compound & system & functional & PBEsol-BTE average phonon linewidth normalized by frequency at 300 K [%] & ratio of off-diagonal to total phonon thermal conductivity at 300 K in a PBEsol BTE calculation [%] \\
\hline
zinc-blende PTl & temperature: 300 & Boltzmann equation in PBEsol & 0.70 & 1.00 \\